Simulation summary

| crystal | functional | result |
|---|---|---|
| Mo((CH3)3CN)2(CH3NCH2)(N(CH3)2) adsorbed on Mo/Si-terminated tetragonal MoSi2(110) | rev-vdW-DF2 | longest intra-adsorbate C-N bond length 1.50 Å; carbon–carbon bond length in the adsorbate 1.54 Å; carbon–hydrogen bond length in the adsorbate 1.17 Å |
| CH3N(CH3)CH2C(CH2)O adsorbed on the (010) surface of NiSi with mixed Ni/Si termination (lattice parameters b < a < c) | rev-vdW-DF2 | longest intra-adsorbate C-N bond length 1.52 Å |